Computed values

HZO (space group Pc), S_O, polar orthorhombic phase, Hf and Zr in alternate (001) planes, charge 0, at a 3-fold site of O, C1 symmetry, atom: the defect's S, with 2 Hf, 2 Zr and 5 O as neighbours by PBEsol at r2SCAN's lattice -> ω_E (stiffest axis, all other atoms clamped) 492 cm-1
wurtzite aluminum nitride (space group P6₃mc), nearest-neighbor C_N–C_N pair, charge +3, Cs symmetry, atom: the other of the defect's two C, with 1 C and 4 Al as neighbours by r²SCAN -> ω_E (stiffest axis, all other atoms clamped) 1025 cm-1, Einstein wavenumber along the intermediate principal axis (all other atoms fixed) 527 cm-1, ν̃_E (softest axis, all other atoms fixed) 349 cm-1
4H-silicon carbide, nearest-neighbor B_Si–Cl_C pair, 4H polytype, charge +1, C1 symmetry, atom: the defect's B, with 3 C as neighbours by HSE06 at r2SCAN's lattice -> ω_E (stiffest axis, all other atoms clamped) 761 cm-1
monoclinic HfO2 (space group P21/c), Ca on Hf's site next to S on O's site, charge +2, at a 3-fold site of O, C1 symmetry, atom: the defect's S, with 2 O, 4 Hf and 1 Ca as neighbours by PBEsol at r2SCAN's lattice -> ω_E (stiffest axis, all other atoms clamped) 525 cm-1